Simulation summary

* Y2Ni2In in Cmmm, No. 65: r2SCAN meta-GGA CIELAB lightness L* 77, a* 2, CIELAB b* 4, chroma (C*ab) 4
* ZrFeZn in Imma, No. 74: r2SCAN meta-GGA CIELAB lightness L* 78, a* 0.00, CIELAB b* 3, chroma (C*ab) 3
* Sr4Zn3In in I4/mmm, No. 139: r2SCAN meta-GGA CIELAB lightness L* 83, a* -1, CIELAB b* -2, chroma (C*ab) 2
* V4ZnC2As in P-6m2, No. 187: r2SCAN meta-GGA CIELAB lightness L* 79, a* -1, CIELAB b* 2, chroma (C*ab) 2
* MgZn6Ga6 in P6/mmm: r2SCAN meta-GGA CIELAB lightness L* 95, a* 0.00, CIELAB b* 0.00, chroma (C*ab) 0.00
* Ca2Rh3Si in R-3m, No. 166: r2SCAN meta-GGA CIELAB lightness L* 82, a* -2, CIELAB b* 3, chroma (C*ab) 4
* EuIn2 in P63/mmc, No. 194: r2SCAN meta-GGA CIELAB lightness L* 84, a* -1, CIELAB b* 6, chroma (C*ab) 6
* CoPt4Cu2 in Cmmm, No. 65: r2SCAN meta-GGA CIELAB lightness L* 85, a* 1, CIELAB b* 4, chroma (C*ab) 4